DFT results

We ran r2SCAN on GaInMgO4 (space group Imma) and found that its cell volume per atom is 11.3 Å3/atom.